Within HSE06-D3(BJ)//r2SCAN+rVV10, the reaction O-Zr(C5H5)(NMe2)2* + O3 → O-Zr(NMe2)2(C5H5O3)* (oxidant's insertion; following O-H* + ZrCp(NMe2)3 → O-Zr(C5H5)(NMe2)2* + HNMe2; the grafted Zr is bonded to one O of the surface) on OH-terminated α-cristobalite SiO2(101), 4.9 single SiOH/nm² (1.63 nm² simulation cell) (remark: not checked against measurements; one determinant describes ozone poorly) is found to have an energy of the transition state above the separated reactants of 0.18 eV and an activation energy for the back reaction of 1.04 eV.

Rh(acac)(CO) adsorbed on Al/Rh-terminated RhAl(110) (acac: acetylacetonate) was studied in optB88-vdW//rev-vdW-DF2 (remark: the same calculation in rev-vdW-DF2 missed its lab check), where its ΔEf [Rh(s), CH4(g), H2O(g), H2(g) reference] equals 5.14 eV.

A surface Hf atom (bonded to 6 O, and to O of the adsorbate; 0.8 Å below the adsorbate-free surface's top heavy atom; one of 2 alike) beside reacted hexafluoroacetylacetone (enol) (split into C5HF6O2 (on Hf) and H (on O)) on clean (-111) face of HfO2 in the monoclinic phase (0.76 nm⁻² coverage) was studied in HSE06 ΔSCF on r2SCAN+rVV10 geometries (remark: its lab check passed, but had no case like this; its calibration, in a metal, may not carry over; other products may be lower; less sure for a transition metal in a compound), where its EB(Hf 4f7/2) (adsorbate-free surface E_vac = 0, calibrated to one experimental line) equals 21.40 eV.

Interstitial Ga in bixbyite In2O3 in Ia-3 (in the lowest form on its migration path) was studied in r2SCAN (remark: a rival form or path lies close; not checked against measurements), where its defect relaxation volume in charge state +3 at EF = E_VBM equals 22.1 Å3 and its relaxation volume in charge state +3 with the Fermi level at the conduction band minimum equals 38.3 Å3.

Within r2SCAN, one Rh interstitial in organosilicate glass (SiCOH) with one CH3 per Si (charge: 0, configurational average over supercells) (remark: the glass is a bond-switching model) is found to have a Rh Bader charge, transition-state configuration of migration of 0.11 e, a saddle-point net spin moment for migration of 1 μB, a NN distance of Rh (migration transition state, TS) of 1.83 angstrom and a strain energy of the glass at the transition state of migration of 0.39 eV.

the gas-phase dissociation AlF3(thf)⁺ (in loosely held pieces) → AlF2(thf) + F⁺ (thf: tetrahydrofuran) was studied in ωB97M-V//ωB97X-D3(BJ) (remark: not checked against measurements), where its ΔE of dissociation at 0 K equals 14.08 eV.

Within transition-state theory on r2SCAN+rVV10, bis(2,4-dimethylpentadienyl)ruthenium adsorbed on Si(100) (2×1) reconstructed surface with every dimer atom capped by one H (1.18 nm² periodic slab model) (remark: not checked against measurements; crowded by its periodic images) is found to have an activation energy of non-dissociative desorption at 250 °C (Arrhenius) of 0.47 eV, a log10 of the prefactor of molecular desorption in s⁻¹ at 250 °C of 17.4, a 150 °C rate constant for desorption as the intact molecule, as log10(k/s⁻¹) of 11.8 and a 250 °C rate constant for desorption as the intact molecule, as log10(k/s⁻¹) of 12.9.

Within CCSD(T)//ωB97X-D3(BJ), the dipolar dissociation (DD) channel e⁻ + NHBr → Br⁻ + [NH]⁺ + e⁻ (gas phase) (remark: not checked against measurements; a ground state's spin is unsure; spin-contaminated) is found to have a thermochemical onset at 0 K of 12.32 eV.

Within HSE06, V_O close to the interface in SiO2/Si(001) model 2 (within a-SiO2, 0.2 Å beyond interface 1, first shell of 2 Si) (remark: one site in one model; one charge is only metastable; not converged with the cell's size; this method missed its lab check) is found to have a thermodynamic transition level ε(+2/0) relative to the valence band maximum of amorphous SiO2 of 2.64 eV and an E_CBM(a-SiO2) − ε(+2/0) of 4.83 eV.

Within a collision-limit estimate on ωB97M(2)//PBE0-D3(BJ), the gas-phase reaction Al(OSiMe3)3 → Al(OSiMe3)2 + OSiMe3 (remark: not checked against measurements) is found to have a log10 k∞ (s⁻¹), upper bound, 200 °C of -41.3, a log10 k∞ (s⁻¹), upper bound, 300 °C of -30.5 and a log10 k∞ (s⁻¹), upper bound, 400 °C of -22.9.

Within LAK, L12 Ni3Ge in Pm-3m (r2SCAN structure) is found to have a ρλ at constant λ of 22.8 ×10⁻¹⁶ Ω m².

Within HSE06, a N antisite on the Al site in AlN (lowest-energy configuration for each charge state) (remark: not checked against measurements) is found to have a defect relaxation volume in charge state +2 at EF = E_VBM of -10.5 Å3, a relaxation volume in charge state +2 with the Fermi level at the conduction band minimum of 3.5 Å3, a sensitivity of the defect formation energy to biaxial tensile strain in the (001) plane, charge state +2, electron chemical potential at the VBM of 402 meV/% and a slope of defect formation energy vs. tensile strain, uniaxial stress along [100], charge +2, Fermi level at the valence band edge of 143 meV/%.

BCl3 adsorbed on amorphous Si2N2O surface model with NH2, OH and NH groups at respective areal densities of 1.7, 3.4 and 3.4 nm⁻² (1.18 nm² periodic slab model) was studied in r2SCAN+rVV10 (remark: not checked against measurements; includes a surface proton's move; one patch of a glass that a learned potential made; the slab has a lower form), where its molecular adsorption energy (negative if bound) equals -1.59 eV.

Within r2SCAN ΔSCF on r2SCAN+rVV10 geometries, a C atom (in C6H15NSi; bonded to 3 H and C; one of 4 alike) of reacted SiH3(NiPr2) (split into C6H15NSi (on Al and Ru) and 2 × H (on Ru)) on bare RuAl(110) (coverage 1.00 per nm²) (remark: its lab check passed, but had no case like this; other products may be lower; the hole is probably overscreened in this small cell; a charge-transfer final state, so the main line may lie higher) is found to have an EB(C 1s) (EF = 0, calibrated to one experimental line) of 285.14 eV.

Within LAK on r2SCAN geometries, an O atom (bonded to 1 In, 1 Ga and 1 Zn; 3.24 Å from the defect) at an O vacancy (charge +2; the missing O was bonded to 1 In, 2 Ga and 1 Zn; nearest metals In at 2.2 Å, Zn at 2.4 Å, Ga at 2.5 Å, Ga at 2.8 Å and In at 3.1 Å) in amorphous InGaZnO4 quenched at 3 K/ps (remark: such values missed their lab check; a learned potential made the glass) is found to have a ¹⁷O quadrupole coupling constant (C_Q) of 5.28 MHz.

An O atom (bonded to 2 In and 1 Ga at 1.83 to 2.31 Å) in amorphous indium gallium zinc oxide with an atomic ratio of In:Ga:Zn = 3:2:1 (undefected host, quenched structure no. 2) was studied in HSE06 on r2SCAN geometries (remark: such values missed their lab check; a learned potential made the glass), where its ¹⁷O quadrupole coupling constant (C_Q) equals 4.60 MHz.

Within PBE0-D3(BJ)/SMD//B3LYP-D4, the aqueous reaction with reactants NH3 and SiF(OH)2(OSiH3) and products SiF(OH)2(NH2) and SiH3(OH) (in pure water, 1 M undissociated molecules, continuum solvation only) (remark: checked against only a few measurements) is found to have a reaction Gibbs energy ΔrG at 25 °C of 42.1 kJ mol⁻¹.

Within optB88-vdW//rev-vdW-DF2, the fragmentation of adsorbed Al(CH3)BrCl into AlBrCl and CH3 adspecies on Al-terminated Al3Ta(110) (remark: this method puts whole depositions too far uphill) is found to have a reaction energy with each species adsorbed separately of 0.61 eV.

h-BN-like bulk AlN (layers kept flat) with 25 cat.% B overall and alternating B-containing and B-free basal planes (Al36B12N48 supercell, cell shape and volume relaxed to zero stress) was studied in r2SCAN (remark: not checked against measurements), where its E − Ewz equals 324.6 meV per formula unit.

Within RPBE + dilute-defect thermodynamics with r2SCAN vibrations, Li vacancy in Al3Li in Pm-3m (remark: the same calculation in r2SCAN missed its lab check on diffusion in compounds) is found to have a base-10 logarithm of the equilibrium number of defects per lattice site at 400 °C in the stoichiometric compound of -4.6, a log10 ceq (per lattice site) at 400 °C, Al-rich by 0.2 at.% of -4.6 and a log10 ceq (per lattice site) at 400 °C, Li-rich by 0.2 at.% of -4.7.

Within rev-vdW-DF2, an ordered monolayer of the amine C10H6F17N (R-NH2 → RNH2*, R = 1H,1H,2H,2H-perfluorodecyl) on bare anatase TiO2(101) slab (remark: not checked against measurements; a small difference, which magnifies errors) is found to have a ΔE per added molecule (2.07 → 2.58 molecules/nm², ΔE < 0 favorable) of -1.9 eV and a ΔE per added molecule (2.58 → 3.45 molecules/nm², ΔE < 0 favorable) of -1.6 eV.

Within detailed balance with unit sticking on optB88-vdW//rev-vdW-DF2, cyclo[C(CH2)CHCHCHCH] adsorbed on Al/Sc-terminated Al3Sc(111) (remark: the same calculation in rev-vdW-DF2 missed its lab check on binding energies) is found to have a log10 of the desorption rate constant in s⁻¹ at 200 °C of -7.4, a log10 of the desorption rate constant in s⁻¹ at 300 °C of -3.0 and a log10 of the desorption rate constant in s⁻¹ at 400 °C of 0.0.

Within transition-state theory on rev-vdW-DF2//r2SCAN+rVV10, the reaction Ru(tmm)(CO)3 → Ru(tmm)(CO)2* + CO* (Ru(tmm)(CO)3 = tricarbonyl(trimethylenemethane)ruthenium) at a full inhibitor layer of benzotriazole (bound by benzotriazole → C6H5N3*; 1.9 per nm²) on clean (0001) surface of ruthenium (A = 1.57 nm², P = 10 Pa) (remark: not checked against measurements; from a constrained structure, not a true saddle; the inhibitors move aside, over an unknown barrier; with estimated vibrations) is found to have a log10 of the net turnover frequency in s⁻¹ at 150 °C, neglecting competing reactions of 4.2, a log10 of the net turnover frequency in s⁻¹ at 250 °C, neglecting competing reactions of 4.2 and a log10 of the net turnover frequency in s⁻¹ at 350 °C, neglecting competing reactions of 3.3.

the gas-phase dissociative ionization e⁻ + ZnMeEt → ZnEt + CH3⁺ + 2 e⁻ was studied in r2SCAN-D4//ωB97X-D3(BJ) (remark: not checked against measurements), where its thermochemical onset at 0 K equals 13.01 eV.

interstitial H near the interface of nitrided SiO2 on the polar faces of 4H-SiC (4.9 Å into the 4H-SiC from interface 1, the Si face, (0001), of 4H-SiC against nitrided SiO2, bonded to 1 C + 1 Si at charge +1, bonded to 4 Si at charge -1, Fermi level at the VBM of 4H-SiC, against H2 molecules) was studied in HISS (remark: one site in one model; not checked against measurements), where its formation energy of the +1 charge state equals 0.37 eV and its formation energy of the 0 charge state equals 3.13 eV.

Br substituting for Se in free-standing monolayer InSe was studied in r2SCAN+rVV10 (remark: depends on the cell's size; such values missed their lab check), where its E(0/-) - E_VBM equals 1.72 eV, its E_CBM - E(0/-) equals 0.35 eV and its vacuum-referenced (0/-1) charge transition level equals -4.55 eV.

Within ωB97M-V//ωB97X-D3(BJ), the reaction GeH3(SH)(g) → GeH2(SH)(g) + H(g) (remark: not checked against measurements) is found to have a 0 K bond dissociation energy of 3.41 eV.

Within PBE0-D3(BJ)/SMD//B3LYP-D4, silicon–oxygen bond rupture in a cluster model of P2O5–SiO2 glass, SiF3-OPO(OH)2, on reaction with HF in aqueous media (3 extra explicit H2O, [etchant] = 1 M, associative pathway) (remark: this method missed its lab check) is found to have a free energy of the pre-reaction complex with respect to the isolated reactants at 25 °C of -5.8 kJ mol⁻¹, a G_rel of the Si–F bond-forming, H-transfer transition state TS1 (25 °C, zero at separated reactants) of -1.0 kJ mol⁻¹, a Gibbs free energy of the first intermediate (adduct) relative to the separated reactants at 25 °C of -45.2 kJ mol⁻¹, a free energy of the second transition state (formation of the Si–O bond) relative to the isolated reactants at 25 °C of -29.0 kJ mol⁻¹, a ΔG of the second intermediate vs. separated reactants (adduct, 25 °C) of -48.6 kJ mol⁻¹ and a G_rel of the 3rd TS (H transfer, T = 25 °C, zero at separated reactants) of -9.7 kJ mol⁻¹.

Within scalar-relativistic r2SCAN, the isolated neutral Zr–Mo diatomic system (lowest state found, a positive value means Mo is the positive end of the dipole) is found to have a μ(R = 0.3 Å) of -1.08 D, a μ(R = 0.35 Å) of 1.09 D, a μ(R = 0.4 Å) of 0.77 D, a μ(R = 0.45 Å) of 0.33 D, a μ(R = 0.5 Å) of 0.26 D and a μ(R = 0.6 Å) of 0.46 D.

A substitutional Fe impurity at the Si site in 4H-SiC (4H polytype, charge +1, spin 3/2, on the hexagonal site of Si, about C3v symmetry, nucleus: Si with 4 C at 1.88 to 1.89 Å, 3.08 Å from the atom with the most spin, mean of 3 alike) was studied in DD-PBE0 on HSE06 geometries (remark: the ground state is unsure), where its net spin within the atom's Voronoi cell equals 0.017 electrons.

Within r2SCAN+rVV10, the band of the O-H stretch of hydrogen-bonded OH bonded to two Al (the higher in wavenumber of 2 such; 2 modes per cell) at the reacting site after the step O-H* + O-MoF5* → (O)2MoF4* + HF (earlier: MoF6 binds at O-H and loses F as HF) on hydroxylated α-Al2O3(0001), with 15.3 bridging OH per nm² (1.4 nm² cell) (remark: such values missed their lab check in r2SCAN+rVV10; the product may have lower forms; rough for a hydrogen-bonded group) is found to have a Morse estimate of the anharmonic vibrational wave number of 3450 cm^-1.

the dissociation step *Mo(CH2CHCH2)(CO) → *Mo(CO) + *CH2CHCH2 on the (110) facet of Mo was studied in harmonic transition-state theory on rev-vdW-DF2 (remark: this method missed its lab check on barriers), where its log10(k1/s⁻¹), forward step, T = 200 °C equals 6.5, its log10(k1/s⁻¹), forward step, T = 300 °C equals 7.6, its log10(k1/s⁻¹), forward step, T = 400 °C equals 8.4 and its log10 of the backward rate constant in site⁻¹ s⁻¹ at 300 °C and unit coverages equals 9.6.